Computed values

Q: What does LAK on r2SCAN geometries give for an O atom (bonded to 1 In and 2 Ga; to 2 Ga without the defect; 2.81 Å from the defect) at an O vacancy holding one H (charge +1; as H on metal; the missing O was bonded to 1 In and 2 Ga; nearest metals Ga at 1.8 Å, Ga at 2.0 Å, In at 2.5 Å, In at 3.2 Å and Zn at 3.2 Å) in non-crystalline InGaZnO₄ formed by cooling at 270 kelvin per picosecond (remark: such values missed their lab check; a learned potential made the glass; includes a lasting rearrangement of the glass)?
A: The ¹⁷O quadrupole coupling constant (C_Q) is 5.00 MHz.